Simulation summary

compound & space group & case & functional & remark & E_form [eV/atom] \\
\hline
monoclinic Co3PdGe4 & C2/m & - & DFT-r2SCAN & - & -0.09 \\
orthorhombic Zr2CoNi & Amm2 & - & RPA@r2SCAN & - & -0.35 \\
tetragonal carbon dioxide & P4_2/mnm & initial symmetry P42/mnm & RPA@r2SCAN & - & -1.38 \\
trigonal Sr3Al3Si2SbO14 & P321 & - & DFT (LDA) & doubtful: it includes the strain energy of another functional's geometry & -3.16 \\
trigonal Zr2Au4Mg3 & P-3m1 & - & r2SCAN+SOC & doubtful: it includes the strain energy of another functional's geometry & -0.55 \\
cubic WCu7 & Fm-3m & - & optB88-vdW & doubtful: it includes the strain energy of another functional's geometry & 0.34 \\
monoclinic Cs2CdSnTeSe3 & P2_1 & - & SevenNet-l3i5 (machine-learned potential) & - & -0.81 \\
tetragonal Y2MnCu4As3 & P-4m2 & - & DFT-r2SCAN & doubtful: it includes the strain energy of another functional's geometry & -0.60 \\
cubic Ge3P4 & P-43m & - & DFT-HSE06 & - & 0.03 \\
hexagonal Zn9Te2SeC9 & P-62m & - & DFT-r2SCAN & - & 0.72 \\
orthorhombic Zr2B3 & Cmcm & - & DFT (LDA) & doubtful: it includes the strain energy of another functional's geometry & -0.94 \\
hexagonal Y5Zn3 & P6_3/mcm & - & SevenNet-0 (machine-learned potential) & - & -0.26 \\